{"formula": "model SiOCH: methylated a-SiO₂, 2.8 Si-CH₃ nm⁻², 1.4 OH nm⁻²", "case": "reaction BuPO3H2 → O2P(OH)Bu* + H* (by O-H scission, opening one of the surface's Si-O bonds; BuPO3H2 = butylphosphonic acid), 1.45 nm² surface unit cell", "xc": "r2SCAN+rVV10", "remark": "one patch of a glass that a learned potential made; the slab may have a lower form", "atoms-in-molecules (AIM) charge of the reacting Si atom at the transition state [e]": 3.22, "atoms-in-molecules (AIM) charge of the reacting H atom at the transition state [e]": 0.65}
{"formula": "amorphous Si₃N₄ with surface densities of 4.3 NH₂ and 4.3 NH per nm²", "case": "reaction MoO2Br2 → MoO2Br2* (in which the surface's Si-N bond parts) at a full inhibitor layer of acetic acid (bound by AcOH + NH2* → C2H3O2* + NH3; 4.3 per nm²), 1.16 nm² surface unit cell", "xc": "r2SCAN+rVV10", "remark": "one patch of a glass that a learned potential made; the slab has a lower form", "atoms-in-molecules (AIM) charge of the reacting Si atom at the transition state [e]": 3.21, "atoms-in-molecules (AIM) charge of the reacting N atom at the transition state [e]": -1.74, "atoms-in-molecules (AIM) charge of the reacting Mo atom at the transition state [e]": 2.40, "atoms-in-molecules (AIM) charge of the reacting O atom at the transition state [e]": -1.16}